First-principles data

[r2SCAN+D3(BJ)] In5Ga3P5Sb3 in P1, no. 1, cadmium substitutional on gallium (site 2 of 3), 1 in 6: computed gap between the highest occupied and lowest unoccupied levels = 0.000 eV
[HSE06+D3(BJ)] ScAsS3 in Pnma, no. 62, tin substitutional on arsenic, 1 in 8: computed gap between the highest occupied and lowest unoccupied levels = 0.590 eV, net spin magnetic moment per cell = 1 μ_B, largest on-site spin moment = 0.268 μ_B
[HSE06] YSc3C2S2 in P3m1, no. 156, neutral carbon-on-sulfur antisite (next to 3 Sc and 3 Y), 32-atom cell: computed gap between the highest occupied and lowest unoccupied levels = 0.000 eV
[r2SCAN] In5AlN5As in P3m1, no. 156, zinc substitutional on aluminum, 1 in 4 (remark: doubtful: the moment doesn't fit the electron count, so bands are partly filled on this k-mesh): computed gap between the highest occupied and lowest unoccupied levels = 0.000 eV
[PBEsol+D3(BJ)] Ag2HgGeSe3Te in Cm, no. 8, copper substitutional on silver, 1 in 8: computed gap between the highest occupied and lowest unoccupied levels = 0.000 eV
[GW (G0W0 from r2SCAN)] MgZn5O6 in Pm, no. 6, copper substitutional on zinc (site 3 of 5), 1 in 10: computed gap between the highest occupied and lowest unoccupied levels = 1.680 eV
[LC-ωPBE] Li5GaS4 in P21/m, no. 11, iodine substitutional on sulfur (site 1 of 3), 1 in 16: computed gap between the highest occupied and lowest unoccupied levels = 5.674 eV, net spin magnetic moment per cell = 1 μ_B, largest on-site spin moment = 0.318 μ_B
[HISS] Cu2ZnSnS4 (copper zinc tin sulfide) in Pmn21, no. 31: computed gap between the highest occupied and lowest unoccupied levels = 1.722 eV